Calculated properties

Ti5Si3 in #193, S interstitial defect (S_i), S at its preferred site, with 6 Ti in its coordination shell by r2SCAN -> vibrational energy ħω of S in the fixed host (lowest of three modes) 44 meV, vibrational energy ħω of S in the fixed host (middle of three modes) 45 meV, vibrational energy ħω of S in the fixed host (highest of three modes) 45 meV
Mo3Si in #223, S diffusing interstitially, highest saddle point along the three-dimensional migration path, S adjacent to 3 Mo and 2 Si by r2SCAN -> vibrational energy ħω of S in the fixed host (lower of two modes across the path) 57 meV, vibrational energy ħω of S in the fixed host (higher of two modes across the path) 58 meV
ZrN in #225, S at a vacancy trap on the Zr sublattice, S coordinated by 1 N by r2SCAN -> vibrational energy ħω of S in the fixed host (lowest of three modes) 28 meV, vibrational energy ħω of S in the fixed host (middle of three modes) 28 meV, vibrational energy ħω of S in the fixed host (highest of three modes) 59 meV